First-principles data

Na2HgSe2 (I4/mmm)
functional: DFT (PBEsol)
formation energy: -0.70 eV per atom